{"compound": "AlCuNiRu", "space_group": "No. 99", "method": "SevenNet-0 (machine-learned potential)", "remark": "doubtful: it relaxed to a cell whose proportions differ from the given one's by over 8%", "lowest ω_opt(Γ) (< 0 if imaginary) [cm⁻¹]": 118.8}
{"compound": "BaInAs", "space_group": "P3m1", "method": "PBE", "lowest ω_opt(Γ) (< 0 if imaginary) [cm⁻¹]": 87.18}
{"compound": "wurtzite magnesium telluride", "method": "PBE+D3", "lowest ω_opt(Γ) (< 0 if imaginary) [cm⁻¹]": 36.63, "average electronic part of the relative permittivity": 5.490, "static refractive index n(0) averaged over directions": 2.343, "double refraction (ne − no)": 0.026}
{"compound": "CInScZr", "space_group": "No. 187", "method": "PET-OMat-S (machine-learned potential)", "lowest ω_opt(Γ) (< 0 if imaginary) [cm⁻¹]": 51.49}
{"compound": "hcp Pd", "space_group": "P63/mmc", "method": "PBE", "lowest ω_opt(Γ) (< 0 if imaginary) [cm⁻¹]": 65.86}
{"compound": "KLaO6Ru2", "space_group": "No. 38", "method": "MACE-MPA-0+D3(BJ) (machine-learned potential)", "lowest ω_opt(Γ) (< 0 if imaginary) [cm⁻¹]": 94.39}
{"compound": "fluorite-type nickel disilicide", "system": "-3% uniaxial strain along [110]", "method": "PET-MAD-S 1.6 (machine-learned potential)", "lowest ω_opt(Γ) (< 0 if imaginary) [cm⁻¹]": 317.0}
{"compound": "GeSiW", "space_group": "No. 107", "method": "MACE-MPA-0 (machine-learned potential)", "lowest ω_opt(Γ) (< 0 if imaginary) [cm⁻¹]": 151.1}
{"compound": "potassium tetrabromoplatinate(II) (K2PtBr4)", "space_group": "No. 123", "system": "+2.4% biaxial strain in the (001) plane, other dimensions held", "method": "PBE", "lowest ω_opt(Γ) (< 0 if imaginary) [cm⁻¹]": 38.88}
{"compound": "ordered Sn0.25Si0.75O2", "space_group": "No. 160", "method": "MACE-MPA-0 (machine-learned potential)", "lowest ω_opt(Γ) (< 0 if imaginary) [cm⁻¹]": -210.1}
{"compound": "selenium (Se)", "space_group": "No. 152", "method": "r²SCAN+rVV10", "lowest ω_opt(Γ) (< 0 if imaginary) [cm⁻¹]": 108.8}
{"compound": "AlO6TiY2", "space_group": "No. 225", "method": "SevenNet-0 (machine-learned potential)", "lowest ω_opt(Γ) (< 0 if imaginary) [cm⁻¹]": -277.4}
{"compound": "AsNbO6Pb2", "space_group": "No. 25", "method": "SevenNet-0 (machine-learned potential)", "remark": "doubtful: it relaxed to a cell whose proportions differ from the given one's by over 8%", "lowest ω_opt(Γ) (< 0 if imaginary) [cm⁻¹]": -387.7}
{"compound": "gallium telluride (GaTe)", "system": "two-dimensional (2D) nanosheet", "method": "PET-OMat-S (machine-learned potential)", "lowest ω_opt(Γ) (< 0 if imaginary) [cm⁻¹]": 42.09}
{"compound": "HfO8Si2Sn", "space_group": "No. 119", "system": "+4.5% shear strain between [100] and [001]", "method": "PBE", "lowest ω_opt(Γ) (< 0 if imaginary) [cm⁻¹]": 127.0, "average electronic part of the relative permittivity": 3.980, "static refractive index n(0) averaged over directions": 1.995}
{"compound": "Mg4O8SiTi", "space_group": "No. 216", "method": "PBEsol", "lowest ω_opt(Γ) (< 0 if imaginary) [cm⁻¹]": 183.9, "average electronic part of the relative permittivity": 3.493, "static refractive index n(0) averaged over directions": 1.869, "double refraction (ne − no)": 0.000}